## monoclinic Pt₃Al₄ [C2/m]
DFT (PBEsol) results
mass density: 9.722 g cm⁻³
nearest-neighbor distance averaged over all atoms: 2.464 Å
lattice parameter a: 11.11 Å
length of lattice vector b: 3.990 Å
c-axis length: 5.653 Å
β (conventional cell): 109.1 deg

## trigonal LuYO₃ [P3m1], at 10 GPa
SevenNet-0 (machine-learned potential) results
V/N: 13 A^3/atom

## monoclinic Sn₂C₃Si₃ [Cm]
DFT (LDA) results
near-Fermi-level density of states (DOS, window half-width ≈ 0.2 eV): 0.135 states/eV per atom

## CsCl-type LiAu, +3.6% shear strain between [001] and [110]
DFT (r2SCAN) results
near-Fermi-level density of states (DOS, window half-width ≈ 0.2 eV): 0.218 states/eV per atom
average Fermi velocity: 11.87 10⁵ m/s
strain-induced change in total energy: 2.598 meV/atom
shearing stress (τ): 1.542 GPa

## monoclinic AgGaCl₄ [C2/m]
PBE+D3(BJ) results
V/N: 23 A^3/atom

## hexagonal WMo₃S₈ [P6̄m2], +1% biaxial strain in the (0001) plane
PBE0@PBE results
calculated electronic band gap: 1.9 eV

## CoPt2NiAl4 [Amm2], +4.5% biaxial strain in the (001) plane, other dimensions held
DFT (PBEsol) results
nearest-neighbor distance averaged over all atoms: 2.539 Å
distance from aluminum to the closest atom in its first coordination shell: 2.509 Å
maximum first-shell bond length around aluminum: 3.200 Å

## monoclinic Mo₄STe₇ [Cm], -1% biaxial strain in the (001) plane
rev-vdW-DF2 results
strain-induced change in total energy: 1.658 meV/atom
half-trace of the in-plane stress tensor (compression negative): -1.014 GPa

## monoclinic GeSi₃ [C2]
SCAN results
remark: doubtful: it includes the strain energy of another functional's geometry
ΔEf: 0.2 eV atom⁻¹

## trigonal Mg₂ZnO₃ [P3̄m1], +3% biaxial strain in the (0001) plane, other dimensions held
revTPSS results
conduction-band effective mass: 0.27 m_0

## Pb2ZrTiO6 [P4mm], +1.6% biaxial strain in the (001) plane
DFT (PBEsol) results
remark: doubtful
strain perpendicular to the (001) plane: -2.246 %

## ZrVIrSi2 [I-4m2]
SevenNet-0 (machine-learned potential) results
remark: without LO-TO splitting
ω_max(Γ): 497 cm^-1

## rhombohedral CeO [R3m]
MACE-MPA-0 (machine-learned potential) results
remark: not the ground state; doubtful
V/N: 20 A^3/atom

## monoclinic AlGaB₄N₆ [Pm]
WC results
calculated electronic band gap: 2.8 eV

## hexagonal Pr₃Ni₁₃B₂ [P6/mmm]
DFT (PBE) results
lattice parameter a: 5.039 Å
c-axis length: 10.92 Å
experiment: a = 5.048 Å (298 K)

## trigonal NbWS₃Te [P3m1], -1.6% biaxial strain in the (0001) plane
DFT (LDA) results
near-Fermi-level density of states (DOS, window half-width ≈ 0.2 eV): 0.463 states/eV per atom